Within r2SCAN+rVV10, the reaction SiHCl(g) → SiHCl* (addition to dangling bonds; the Si atom bridges the two sites) at two neighbouring rebonded atoms at a step's foot (bare Si and bare Si) on clean Si(001)-(2×1) with rebonded SB steps (A = 4.73 nm² per surface cell) (remark: a structure isn't fully relaxed; the steps were kept buckled, though a level form with spins is lower in some methods) is found to have a zero-point vibrational contribution to the energy of reaction, with the separated reactants as the zero of energy and the product as the final state of 0.12 eV.